gaseous BH2(NEt2), name: (diethylamino)borane
functional: CCSD(T)//ωB97X-D3(BJ)
vertical ionization energy: 9.45 eV

gaseous N(OH), name: hydroxonitrogen
functional: ωB97M-V//ωB97X-D3(BJ)
remark: not checked against measurements
vertical ionization energy: 10.43 eV
adiabatic ionization energy: 9.74 eV

gaseous SiHF, name: fluorosilylene
functional: CCSD(T)//ωB97X-D3(BJ)
vertical ionization energy: 9.76 eV
adiabatic ionization energy: 9.49 eV
adiabatic electron affinity: 0.68 eV

gaseous Ni(EtCp)2, name: bis(ethylcyclopentadienyl)nickel
functional: PBE0-D3(BJ)//ωB97X-D3(BJ)
vertical ionization energy: 6.43 eV
adiabatic ionization energy: 6.10 eV

gaseous Ga(allyl)Me, name: (allyl)(methyl)gallium
functional: B2GP-PLYP-D3(BJ)//ωB97X-D3(BJ)
remark: not checked against measurements
vertical ionization energy: 6.82 eV
adiabatic ionization energy: 5.89 eV
vertical electron affinity: 0.83 eV
adiabatic electron affinity: 1.27 eV
anion vertical detachment energy: 1.58 eV

gaseous Ga(NH2)3, name: triamidogallium
functional: PBE0-D3(BJ)//ωB97X-D3(BJ)
vertical ionization energy: 8.83 eV

gaseous RhCl, name: rhodium monochloride
functional: B2GP-PLYP-D3(BJ)//ωB97X-D3(BJ)
remark: not checked against measurements
vertical ionization energy: 9.08 eV
adiabatic ionization energy: 9.05 eV
vertical electron affinity: 1.32 eV
adiabatic electron affinity: 1.41 eV
anion vertical detachment energy: 1.42 eV

gaseous SnH3(OiPr), name: trihydrido(isopropoxo)tin
functional: B2GP-PLYP-D3(BJ)//ωB97X-D3(BJ)
remark: not checked against measurements
vertical ionization energy: 9.62 eV
adiabatic ionization energy: 8.98 eV
adiabatic electron affinity: -0.04 eV
anion vertical detachment energy: 1.59 eV

gaseous PbBr3, name: lead tribromide
functional: r2SCAN-D4//ωB97X-D3(BJ)
remark: not checked against measurements
vertical ionization energy: 9.34 eV
adiabatic ionization energy (the cation is rearranged): 8.63 eV
vertical electron affinity: 3.87 eV
adiabatic electron affinity: 4.43 eV
anion vertical detachment energy: 4.54 eV

gaseous Si2H5, name: disilanyl radical
functional: r2SCAN-D4//ωB97X-D3(BJ)
remark: not checked against measurements
vertical ionization energy: 8.51 eV
vertical electron affinity: 1.07 eV
adiabatic electron affinity: 1.71 eV
anion vertical detachment energy: 2.31 eV

gaseous TaCl3(NH2), name: amidotrichlorotantalum
functional: CCSD(T)//ωB97X-D3(BJ)
remark: not checked against measurements
vertical ionization energy: 7.05 eV
adiabatic ionization energy: 6.71 eV
vertical electron affinity: 0.65 eV
adiabatic electron affinity: 1.49 eV
anion vertical detachment energy: 2.24 eV

gaseous InCl2Br, name: bromodichloroindium
functional: r2SCAN-D4//ωB97X-D3(BJ)
remark: not checked against measurements
vertical ionization energy: 10.67 eV
adiabatic ionization energy: 10.42 eV
vertical electron affinity: 1.22 eV
adiabatic electron affinity: 2.54 eV
anion vertical detachment energy: 3.43 eV

gaseous MoCp(OMe), name: (cyclopentadienyl)(methoxo)molybdenum
functional: ωB97M-V//ωB97X-D3(BJ)
remark: not checked against measurements
vertical ionization energy: 6.19 eV
adiabatic ionization energy: 6.01 eV
vertical electron affinity: 0.33 eV
adiabatic electron affinity: 0.41 eV
anion vertical detachment energy: 0.38 eV

gaseous SiH2(iBu), name: dihydrido(isobutyl)silicon
functional: B2GP-PLYP-D3(BJ)//ωB97X-D3(BJ)
remark: not checked against measurements
vertical ionization energy: 7.85 eV
adiabatic ionization energy: 6.74 eV
vertical electron affinity: 0.52 eV
anion vertical detachment energy: 1.63 eV

gaseous GeH2, name: germylene
functional: ωB97M-V//ωB97X-D3(BJ)
vertical ionization energy: 9.46 eV

gaseous Mo(CO)4(NH3), name: amminetetracarbonylmolybdenum
functional: ωB97M-V//ωB97X-D3(BJ)
remark: not checked against measurements
vertical ionization energy: 7.38 eV
vertical electron affinity: 0.79 eV
adiabatic electron affinity: 0.95 eV
anion vertical detachment energy: 1.26 eV

gaseous GaHBr, name: bromohydridogallium
functional: ωB97M-V//ωB97X-D3(BJ)
remark: not checked against measurements
vertical ionization energy: 8.47 eV
adiabatic ionization energy: 7.37 eV
vertical electron affinity: 1.51 eV
adiabatic electron affinity: 2.09 eV
anion vertical detachment energy: 2.51 eV

gaseous PEt3, name: triethylphosphine
functional: PBE0-D3(BJ)//ωB97X-D3(BJ)
vertical ionization energy: 8.08 eV

gaseous RuHCl3, name: trichlorohydridoruthenium
functional: r2SCAN-D4//ωB97X-D3(BJ)
remark: not checked against measurements; a ground state's spin is unsure
vertical ionization energy: 9.11 eV
adiabatic ionization energy (the cation is rearranged): 9.61 eV
vertical electron affinity: 2.52 eV
adiabatic electron affinity: 3.15 eV
anion vertical detachment energy: 3.25 eV

gaseous ZnCl(NEtMe), name: chloro(ethylmethylamido)zinc
functional: PBE0-D3(BJ)//ωB97X-D3(BJ)
remark: not checked against measurements
vertical ionization energy: 7.84 eV
adiabatic ionization energy: 7.64 eV
adiabatic electron affinity: 0.54 eV
anion vertical detachment energy: 1.86 eV

gaseous PH2(tBu), name: (tert-butyl)phosphine
functional: ωB97M-V//ωB97X-D3(BJ)
vertical ionization energy: 9.23 eV

gaseous SiCl3(OCH2CF3), name: trichloro(2,2,2-trifluoroethoxy)silane
functional: B2GP-PLYP-D3(BJ)//ωB97X-D3(BJ)
remark: not checked against measurements
vertical ionization energy: 12.02 eV
adiabatic ionization energy: 11.02 eV
adiabatic electron affinity: 0.65 eV
anion vertical detachment energy: 2.87 eV

gaseous GeCl, name: chlorogermylidyne radical
functional: CCSD(T)//ωB97X-D3(BJ)
remark: not checked against measurements
vertical ionization energy: 7.49 eV
adiabatic ionization energy: 7.37 eV
vertical electron affinity: 1.15 eV
adiabatic electron affinity: 1.29 eV
anion vertical detachment energy: 1.45 eV

gaseous W(CO)4(CNMe), name: tetracarbonyl(methyl isocyanide)tungsten
functional: ωB97M-V//ωB97X-D3(BJ)
remark: not checked against measurements; far from the other functionals
vertical ionization energy: 7.23 eV
adiabatic ionization energy: 7.04 eV

gaseous BMe2Et, name: ethyldimethylborane
functional: PBE0-D3(BJ)//ωB97X-D3(BJ)
vertical ionization energy: 10.08 eV
adiabatic ionization energy: 9.13 eV

gaseous RuHF3, name: trifluorohydridoruthenium
functional: B2GP-PLYP-D3(BJ)//ωB97X-D3(BJ)
remark: not checked against measurements; a ground state's spin is unsure
vertical ionization energy: 10.64 eV
adiabatic ionization energy: 10.41 eV
vertical electron affinity: 1.53 eV
adiabatic electron affinity: 3.19 eV

gaseous PFBr, name: bromofluorophosphorus
functional: PBE0-D3(BJ)//ωB97X-D3(BJ)
remark: not checked against measurements
vertical ionization energy: 8.90 eV
adiabatic ionization energy: 8.71 eV
vertical electron affinity: 1.00 eV
adiabatic electron affinity: 1.22 eV
anion vertical detachment energy: 1.42 eV

gaseous Bi(SH), name: (sulfanyl)bismuth
functional: PBE0-D3(BJ)//ωB97X-D3(BJ)
remark: not checked against measurements
vertical ionization energy: 7.77 eV
adiabatic ionization energy: 7.78 eV
vertical electron affinity: 1.30 eV
adiabatic electron affinity: 1.41 eV
anion vertical detachment energy: 1.41 eV

gaseous AuCl(C2H4), name: chloro(ethylene)gold
functional: r2SCAN-D4//ωB97X-D3(BJ)
remark: not checked against measurements
vertical ionization energy: 9.58 eV
adiabatic ionization energy: 9.56 eV
vertical electron affinity: 0.12 eV
adiabatic electron affinity: 0.93 eV
anion vertical detachment energy: 2.33 eV

gaseous Sn(SiH3), name: (silyl)tin
functional: CCSD(T)//ωB97X-D3(BJ)
remark: not checked against measurements
vertical ionization energy: 7.25 eV
adiabatic ionization energy: 7.14 eV
vertical electron affinity: 1.49 eV
adiabatic electron affinity: 1.58 eV
anion vertical detachment energy: 1.64 eV

gaseous FeH2(CO)2, name: dicarbonyldihydridoiron
functional: B2GP-PLYP-D3(BJ)//ωB97X-D3(BJ)
remark: not checked against measurements
vertical ionization energy: 9.16 eV
adiabatic ionization energy (the cation is rearranged): 6.56 eV
adiabatic electron affinity: 1.58 eV

gaseous SiMe2(iPr), name: isopropyldimethylsilicon
functional: ωB97M-V//ωB97X-D3(BJ)
remark: not checked against measurements
vertical ionization energy: 6.96 eV
adiabatic ionization energy: 5.94 eV
vertical electron affinity: 0.35 eV
anion vertical detachment energy: 1.54 eV